PBEsol + Kubo-Greenwood run on Cu in Fm-3m, randomly placed interstitial C atoms, 2.9 per 100 lattice sites, atoms at rest, averaged over directions (remark: not checked against measurements) finished: residual resistivity ρ0 = 21.4 μΩ-cm, residual resistivity per unit defect concentration = 7.4 μΩ cm per % of sites
transition-state theory with Eckart tunneling on r²SCAN-D4//ωB97X-D3(BJ) run on the gas-phase ligand exchange CuCl + Al(C2H5)3 → Cu(C2H5) + Al(C2H5)2Cl (remark: not checked against measurements; in ωB97M-V at 300 °C it's limited by collisions, so only an upper bound; overstated, as the saddle lies below the reactants; the pair may be trapped as a complex) finished: common logarithm of the high-pressure limiting rate coefficient in cm³ molecule⁻¹ s⁻¹ at 100 °C = -9.5, common logarithm of the high-pressure limiting rate coefficient in cm³ molecule⁻¹ s⁻¹ at 200 °C = -9.5, common logarithm of the high-pressure limiting rate coefficient in cm³ molecule⁻¹ s⁻¹ at 300 °C = -9.4, common logarithm of the high-pressure limiting rate coefficient in cm³ molecule⁻¹ s⁻¹ at 400 °C = -9.4
DFT-LDA run on wurtzite AlN alloyed with Mg and Sn at 12.5% and 12.5% of the cation sites, respectively, zero stress, one Al36Mg6Sn6N48 special quasirandom structure (SQS) (remark: not checked against measurements) finished: unit-cell dimension a = 3.167 angstrom, lattice parameter c = 5.055 angstrom
r²SCAN+rVV10 with HSE06 band edges run on InP, Ti_In (remark: less sure for a partly filled d or f shell; this method missed its lab check) finished: donor level (0/+1) above Ev = 0.88 eV, donor level (0/+1) below Ec = 0.54 eV; vs lab value: InP (F-43m): defect level below the conduction band 0.63 eV (for Ti, donor, Ti4+/Ti3+, DLTS), defect level below the conduction band 0.63 eV (for Ti, donor, substitutional, DLTS)
HSE run on GaP, As_i, in the most stable geometry along its diffusion pathway (remark: a rival form or path lies close; not checked against measurements) finished: relaxation volume for q = -1, EF at the VBM = 27.0 Å³, relaxation volume ΔV_rel of the -1 charge state, Fermi energy at the conduction band edge = 30.2 Å³
ωB97X-D3(BJ) run on gaseous POF, name: fluorooxophosphorus finished: E_ZPE = 0.162 eV
r²SCAN with semicore states run on a-In-Zn-O (cation ratio In:Zn = 1:5), O atom (bonded to 2 In and 2 Zn at 1.98 to 2.19 Å), pristine structure from quench run 2 (remark: such values missed their lab check; a learned potential made the glass) finished: C_Q (e²qQ/h) of ¹⁷O = -2.35 MHz
HSE06 on r²SCAN geometries run on InGaZnO4 in the amorphous phase, Ga atom (bonded to 4 O; 3.67 Å from the defect) at an O vacancy (charge 0; the missing O was bonded to 1 Ga and 3 Zn; nearest metals Zn at 1.7 Å, Zn at 1.8 Å, Ga at 1.8 Å, Zn at 2.6 Å and In at 3.4 Å) (remark: such values missed their lab check; a learned potential made the glass) finished: ⁷¹Ga quadrupolar coupling constant C_Q = 11.9 MHz